Calculated properties

* In7PAs6 (R3m): MACE-MPA-0 (machine-learned potential) (remark: without LO-TO splitting) maximum zone-center phonon frequency (no LO-TO splitting) 301 cm-1
* Pb₇SnSe₈ (#225): PBEsol atomic volume 28 A^3/atom
* Mg3ZnS3Te (Pm): MACE-MPA-0 (machine-learned potential) atomic volume 25 A^3/atom
* C₁₀H₆O₂ (#2): HSE06+D3 ρ_calc 1.437 g/cc, average nearest-neighbor distance ⟨dNN⟩ 1.178 Å, lattice parameter along the a axis 5.819 Å, cell parameter along the b axis 7.362 Å, c-axis lattice parameter 8.965 Å, average O-site bond length (2 nearest neighbors) 1.367 Å
* C₁₀H₁₀Br₆IN₂P (#12), at 2 GPa: DD-r²SCANH calculated bandgap energy 2.4 eV
* cobalt phosphoselenide (#14), -1.2% biaxial strain in the (100) plane: HSE06 lattice parameter along the a axis 5.770 Å, cell parameter along the b axis 5.481 Å, c-axis lattice parameter 5.636 Å, ρ_calc 6.499 g/cc, average nearest-neighbor distance ⟨dNN⟩ 2.238 Å, minimum distance from Co to its nearest neighbors 2.209 Å; vs measured: CoPSe (pyrite type, high-pressure modification, Pa-3): density = 6.29 g/cm³ (298 K, X-ray density)
* Sc₂MnRuCo₄C₂ (#139): PET-OMat-S (machine-learned potential) atomic volume 12 A^3/atom
* Sc6MgZnO2 (Fm-3m), -0.8% biaxial strain in the (110) plane: PET-OMat-S (machine-learned potential) strain energy 1.445 meV atom⁻¹, average of the two in-plane principal stresses (tension taken as positive) -1.675 GPa
* MnCuZn₆ (#225): r2SCAN (remark: not the ground state) atomic volume 14 A^3/atom
* Sr₂Se₃ (#2): r²SCAN+D3(BJ) formation energy per atom -1.8 eV per atom
* scheelite-type rubidium perrhenate, +2% biaxial strain in the (100) plane: PBEsol lowest optical-branch frequency at the BZ center (negative for an imaginary mode) 39.69 cm-1, one-third of the trace of the high-frequency dielectric tensor 2.637, static refractive index n(0) averaged over directions 1.624
* PbBi₂S₄ (#166), -1% biaxial strain in the (0001) plane: HSE06 calculated bandgap energy 1.4 eV
* CoPd₇ (#225): r2SCAN D(E) averaged from about 0.2 eV below to about 0.2 eV above EF 0.958 states/eV per atom, spin polarization around the Fermi energy -52.01 %, maximum spin magnetic moment on a single atom 2.380 Bohr magnetons
* HSbSe₂ (#12): r²SCAN+D3(BJ) electron effective mass m* 0.35 m₀
* Zr₂VCo₂Cu (#2): r2SCAN D(E) averaged from about 0.4 eV below to about 0.4 eV above EF 1.003 states/eV per atom, relative energy vs. C2/m ordering 0.042 meV atom⁻¹
* Zr₄P₃O (#65): LDA atomic volume 16 A^3/atom
* MgMn₂O₈ (#164): r²SCAN+D3(BJ) calculated direct gap Eg,dir 1.919 eV
* In₂Ga₂S₃Te (#6): PBEsol+D3 calculated bandgap energy 0.9 eV
* Sc₄C₃ (#220): SevenNet-l3i5 (machine-learned potential) atomic volume 13 A^3/atom
* BaEu₄Y₄ (#139): PBEsol net magnetization 3.3 μB/atom
* CsRbAu₆Se₄ (#8): SevenNet-l3i5 (machine-learned potential) (remark: without LO-TO splitting) maximum zone-center phonon frequency (no LO-TO splitting) 188 cm-1
* C₂₂H₁₈B₂ (#14), at 4 GPa: r²SCAN+D3(BJ) electron effective mass m* 1.42 m₀
* MgZrAu (#129): PET-OMat-S (machine-learned potential) C44 50.78 GPa, ν_VRH 0.300, longitudinal acoustic velocity (polycrystalline average) 3.535 km s⁻¹, isotropic aggregate VS 1.889 km s⁻¹, θD from the mean sound velocity 229.2 K
* La4Pd3Rh (P-1), -1% biaxial strain in the (001) plane: PBEsol D(E) averaged from about 0.4 eV below to about 0.4 eV above EF 0.695 states/eV per atom, strain energy 1.284 meV atom⁻¹, average of the two in-plane principal stresses (tension taken as positive) -0.875 GPa
* C₂H₄O₂SSe (#7), -1% uniaxial strain along [010]: DD-PBE0 calculated direct gap Eg,dir 6.245 eV
* Pd₂Ge₃ (#194): optB88-vdW D(E) averaged from about 0.2 eV below to about 0.2 eV above EF 0.371 states/eV per atom
* Ga₅P₂AsSb₂ (#119), -3% biaxial strain in the (001) plane, other dimensions held: HSE06 calculated direct gap Eg,dir 1.185 eV
* SrCoHgGa₂ (#123): MACE-MPA-0 (machine-learned potential) atomic volume 22 A^3/atom
* MgMnRu2 (R-3m): r2SCAN atomic volume 14 A^3/atom
* CaS₂C₂O₆Br₆ (#148): rev-vdW-DF2 atomic volume 20 A^3/atom
* Nb₂WCo₄Pt (#47): TM (remark: doubtful: it includes the strain energy of another functional's geometry) formation energy per atom -0.1 eV per atom
* YLuFe₂CGe₂ (#8): PET-OMat-S (machine-learned potential) bulk modulus K 117 GPa